First-principles data

| compound | system | theory | remark | E_seg at the most favorable segregation site, relative to a substitutional site in bulk Mo (negative if bound) [eV] |
|---|---|---|---|---|
| Ir impurity at the Sigma 3 (111) symmetric tilt boundary about [1-10] in bcc Mo | areal solute density 1/0.69 nm⁻² | RPBE | the same calculation in r2SCAN missed its lab check | -1.35 |